Computed values

We ran r²SCAN+rVV10 on Sr4As2O(001) covered by RbBr(100) and found that its work of separation W_sep is 0.634 J/m^2, its shortest interatomic distance across the interface is 3.11 Å and its interfacial dipole is -0.750 eV. We ran r²SCAN+rVV10 on MgTe2(100) covered by Sc2O3(100) and found that its work of separation W_sep is 0.971 J/m^2, its shortest interatomic distance across the interface is 1.89 Å and its interfacial dipole is 0.0959 eV. We ran r²SCAN+rVV10 on MoO3(100) covered by HfTe3(10-1) (remark: this method failed a lab check: work of separation) and found that its work of separation W_sep is 0.529 J/m^2. When Pnnm CaCl2(010) on P21/c As2Se3(010) is calculated with r²SCAN+rVV10, the work of separation W_sep is 0.261 J/m^2, the shortest interatomic distance across the interface is 3.19 Å and the interfacial dipole is 0.845 eV.